- HfZrO4 [Pc], C on O's site next to Ta on Hf's site, polar orthorhombic phase, Hf and Zr in alternate (001) planes, charge -3, on the O site with 2 Hf at 2.13 to 2.25 Å and 2 Zr at 2.13 to 2.26 Å: r²SCAN (remark: such values missed their lab check, which had only other elements) Zr 3d binding energy shift relative to defect-free bulk in the initial-state approximation (single atom 2.6 Å from the defect centre) -0.91 eV, Hf 4f binding energy shift relative to defect-free bulk in the initial-state approximation (single atom 2.6 Å from the defect centre) -0.82 eV, Zr 3d binding energy shift relative to defect-free bulk in the initial-state approximation (single atom 2.8 Å from the defect centre) -0.94 eV, Zr 3d binding energy shift relative to defect-free bulk in the initial-state approximation (single atom 3.5 Å from the defect centre) -1.12 eV, Hf 4f binding energy shift relative to defect-free bulk in the initial-state approximation (single atom 3.8 Å from the defect centre) -0.57 eV, Zr 3d binding energy shift relative to defect-free bulk in the initial-state approximation (single atom 4.2 Å from the defect centre) -0.61 eV
- baddeleyite (zirconia), Si(Zr)–Sr(Zr) pair, in the q = -2 charge state: r²SCAN (remark: such values missed their lab check, which had only other elements) Zr 3d binding energy shift relative to defect-free bulk in the initial-state approximation (single atom 2.5 Å from the defect centre) -0.26 eV, Zr 3d binding energy shift relative to defect-free bulk in the initial-state approximation (single atom 3.6 Å from the defect centre) -0.64 eV, Zr 3d binding energy shift relative to defect-free bulk in the initial-state approximation (single atom 4.6 Å from the defect centre) -0.64 eV, Zr 3d binding energy shift relative to defect-free bulk in the initial-state approximation (single atom 4.7 Å from the defect centre) -0.16 eV
- ZrSiO4 (zirconium silicate) [I41/amd, tetragonal], P(Si)–H(i) pair, in the q = -2 charge state: r²SCAN (remark: such values missed their lab check, which had only other elements) Zr 3d binding energy shift relative to defect-free bulk in the initial-state approximation (single atom 2.9 Å from the defect centre) -0.96 eV, Zr 3d binding energy shift relative to defect-free bulk in the initial-state approximation (single atom 3.3 Å from the defect centre) -1.02 eV, Zr 3d binding energy shift relative to defect-free bulk in the initial-state approximation (single atom 4.1 Å from the defect centre) -1.21 eV